DFT results

- MgCl2, sheet: GGA-PBEsol electron affinity χ 2.16 eV
- Cu2Sc2S3Se in C2: PBE0 computed band gap 2.85 eV
- SnGe₅Si₁₀ in P1, #1, -3.6% uniaxial strain along [010]: GFN1-xTB (tight binding) average volume per atom 22.8 Å3/atom
- VTiN₂ in Pmm2, #25: GFN1-xTB (tight binding) average volume per atom 8.7 Å3/atom
- TiSi in Cmmm, -0.5% biaxial strain in the (010) plane: GGA-PBEsol computed band gap 0.00 eV; vs measured: unstrained TiSi (Pnma): band gap 0 eV (metallic, no gap)
- ZrTiN2 in P4/mmm, +1% uniaxial strain along [001]: GGA-PBEsol lowest ω_opt(Γ) (< 0 if imaginary) 223.6 cm⁻¹
- PtHfS₄ in P2/m, #10: GLLB-SC effective mass of electrons 0.44 mₑ
- Ag₁₀LaNa in P6/mmm, #191: PET-OMat-S (machine-learned potential) K0 64 GPa
- HfGeSi₄N₈ in I4̄, #82: GFN1-xTB (tight binding) effective mass of electrons 1.20 mₑ
- GaZn₄CdOs₂ in R3̄m, #166, at 8 GPa: DFT-LDA average volume per atom 13.3 Å3/atom
- BiSbSe3 in Cc, +1% biaxial strain in the (100) plane: GGA-PBE average volume per atom 30.8 Å3/atom
- CsLuS2 in R-3m: DFT-LDA mh* (harmonic average over directions) 0.492 mₑ